Ba2GeAs2 [P21/c] by the study of doping limits (r2SCAN, against HSE06's band edges) -> CBM energy minus n-type Fermi-level pinning energy -0.41 eV, Fermi-level limit for hole doping, measured upward from the top of the valence band -0.54 eV
B6 P1 [R3̄m, No. 166] by the study of doping limits (r2SCAN+rVV10, against HSE06's band edges) -> CBM energy minus n-type Fermi-level pinning energy 0.06 eV, Fermi-level limit for hole doping, measured upward from the top of the valence band -0.84 eV
O20 Sn9 Ti1 [C2/m, No. 12] by the study of doping limits (r2SCAN, against HSE06's band edges) -> CBM energy minus n-type Fermi-level pinning energy -1.54 eV, Fermi-level limit for hole doping, measured upward from the top of the valence band 0.83 eV
O4 Pd1 Tb2 [Cmce, No. 64] by the study of doping limits (r2SCAN, against HSE06's band edges) -> CBM energy minus n-type Fermi-level pinning energy -0.27 eV, Fermi-level limit for hole doping, measured upward from the top of the valence band 0.40 eV
Al4 O7 Sr1 [C2/c, No. 15] by the study of doping limits (r2SCAN, against HSE06's band edges) -> CBM energy minus n-type Fermi-level pinning energy -0.48 eV
In5 K1 S8 [C2/m, No. 12] by the study of doping limits (r2SCAN+rVV10, against HSE06's band edges) -> CBM energy minus n-type Fermi-level pinning energy 0.20 eV, Fermi-level limit for hole doping, measured upward from the top of the valence band 0.63 eV
Al2BiP [I-42d] by the study of doping limits (r2SCAN, against HSE06's band edges) -> CBM energy minus n-type Fermi-level pinning energy -0.34 eV, Fermi-level limit for hole doping, measured upward from the top of the valence band -0.32 eV
Mg4ZnO5 [C2/m] by the study of doping limits (r2SCAN, against HSE06's band edges) -> CBM energy minus n-type Fermi-level pinning energy 1.34 eV, Fermi-level limit for hole doping, measured upward from the top of the valence band 0.35 eV